First-principles data

N on O's site near the interface of amorphous SiO2 on amorphous InGaZnO4 (3.0 Å into the amorphous InGaZnO4 from interface 1, at a site bonded to 1 Ga + 1 In + 2 Zn) was studied in hybrid DFT (HSE06) (remark: one site in one model; the glass itself may hold the carrier; includes a wider rearrangement of the stack; not converged with the cell's size; an unsure charge correction; this method missed its lab check), where its (+5/-1) charge transition level above the VBM of amorphous InGaZnO4 equals 2.33 eV, its E_CBM(a-InGaZnO4) − ε(+5/-1) equals 0.30 eV, its (+5/-1) charge transition level above the VBM of amorphous SiO2 equals 2.70 eV and its E_CBM(a-SiO2) − ε(+5/-1) equals 4.77 eV.